First-principles data

At the r²SCAN level, Sn$_3$Ge$_2$SiN$_8$ in Pm ((001) plane strained biaxially by -2%) shows a unit-cell edge length a of 8.199 angstrom, a b-axis length of 3.152 angstrom, a unit cell dimension c of 8.527 angstrom, a density ρ of 5.515 g/cm3, a mean NN distance of 1.853 angstrom and a distance from nitrogen to the closest atom in its first coordination shell of 1.726 angstrom. At the GGA-PBEsol level, Pb$_2$ZrTiO$_6$ in Pmm2 shows a unit-cell edge length a of 4.012 angstrom, a b-axis length of 7.940 angstrom, a unit cell dimension c of 4.264 angstrom, a density ρ of 7.940 g/cm3 and a mean NN distance of 2.036 angstrom.